compound  space group  theory  result
K2F13  No. 2  r²SCAN  hole mass along the a-axis 4.7 m0
AmSc2Ba3O9  No. 164  r²SCAN  basal-plane hole effective mass 2.5 m0; hole mass parallel to the c-axis 4.4 m0
Zr3Y4O12  No. 2  r²SCAN  effective mass of holes in a direction inclined at 20° to [1−10] 7.2 m0; hole effective mass at 19° from the c axis 11 m0; effective mass of holes in a direction inclined at 16° to [110] 15 m0
Mo2PuLi2O10  No. 2  r²SCAN  effective mass of holes at 13° to the ac-plane normal 18 m0; hole effective mass at 7° from the c axis 40 m0
Rh2FeNa3O6  No. 12  r²SCAN+U  hole effective mass along the b axis 4.6 m0; hole mass along the a-axis 5.4 m0
NpHo3Cs3S8  No. 166  r²SCAN+rVV10  basal-plane hole effective mass 1.6 m0; hole mass parallel to the c-axis 13 m0
SrEuO(BO3)  Pnma  r²SCAN  hole effective mass along the b axis 3.1 m0; hole mass along the a-axis 21 m0; hole mass parallel to the c-axis 24 m0
NpHCl5  No. 15  r²SCAN+rVV10  hole effective mass at 13° from the normal to the ab plane 2.5 m0; effective mass of holes at 13° to the a-axis 4.1 m0